A15 V₃Pd, substitutional lithium on the vanadium site (Li(V)), 1 in 24 by r2SCAN meta-GGA => lattice constant a 4.777 Å, average distance from the dopant site to its 14 nearest neighbors 2.781 Å, relative variation of the volume per atom -0.228 %
BaAuO₂ (No. 12) by r2SCAN meta-GGA => lattice constant a 7.320 Å, b 4.228 Å, cell length c 6.491 Å, density ρ 6.535 g/cm3, nearest-neighbor distance averaged over all atoms 2.102 Å, mean nearest-neighbour (NN) distance of barium for a coordination number of 6 2.676 Å
benitoite-type BaSi₄O₉, substitutional germanium on the oxygen site (Ge(O)) (2-fold site), 1 in 18 by HSE06 hybrid DFT => lattice constant a 6.664 Å, cell length c 9.405 Å, average distance from the dopant site to its 2 nearest neighbors 2.267 Å, relative variation of the volume per atom 4.238 %
Ti₄GaC₂ (No. 63) by r2SCAN meta-GGA => lattice constant a 3.151 Å, b 10.48 Å, cell length c 11.01 Å